When a neutral Ir-on-Mn antisite defect in MnIr3 (I4/mmm, no. 139) (32-atom simulation cell, Ir-rich chemical potentials) is calculated with r2SCAN, the E_f is 0.05 eV.

When the Cs2SnCl3Br(100) surface (I4mm, no. 107) (t_film = 13.7 Å) is calculated with PBEsol+D3 (remark: doubtful: it includes the strain energy of another functional's geometry), the specific surface energy is 0.24 J/m^2.

We ran r2SCAN+D3(BJ) on the TiCuAl2(11-20) surface (R-3m, no. 166) (t_film = 7.1 Å) and found that its DOS within ~0.2 eV of EF is 0.737 states/eV per atom.

We ran r2SCAN-L on RbICl (Cmcm) (remark: doubtful: it includes the strain energy of another functional's geometry) and found that its mixing enthalpy with respect to I4/mmm RbCl2 and I4/mmm RbI2 is -15.29 meV/atom.

We ran r2SCAN+D3(BJ) on SbSe (C2/m) and found that its calculated band-gap energy is 0.00 eV.

We ran HISS on a substitutional Al impurity at the Zn site (site 1 of 2) in Ca2Zn3 (Immm, no. 71) (Al doping level: 16.7%) and found that its DOS within ~0.4 eV of EF is 0.370 states/eV per atom.

We ran rev-vdW-DF2 on a neutral native Mg interstitial in Mg3AuN (Pm-3m, no. 221) (relative to the pure elements, supercell of 40 atoms) (remark: doubtful: it includes the strain energy of another functional's geometry) and found that its E_f is 2.89 eV.

We ran r2SCAN+D3(BJ)-ATM on a neutral Pt vacancy defect (site 1 of 4) in Ca2ScPt7P3 (I-4m2, no. 119) (26-atom supercell) and found that its DOS within ~0.4 eV of EF is 0.330 states/eV per atom.

When the CaScNi2Al4(010) surface (Amm2, no. 38) (t_film = 6.0 Å) is calculated with HISS, the calculated band-gap energy is 0.00 eV.

We ran PBEsol on ZrO2 (Pbcn) and found that its ΔHf is -3.47 eV atom⁻¹. Experiment gives ZrO2 (baddeleyite, P21/c) a formation enthalpy of -1097.5 kJ/mol (298.15 K).

We ran PBEsol on a substitutional Fe impurity at the Bi site in MgBi2O6 (P4_2/mnm, no. 136) (1 out of 8) and found that its ΔE_sub is 0.44 eV.

When a substitutional In impurity at the Pd site (site 3 of 3) in Pd5Sn (C2/m, no. 12) (1 out of 30) is calculated with SOGGA, the DOS within ~0.4 eV of EF is 0.660 states/eV per atom.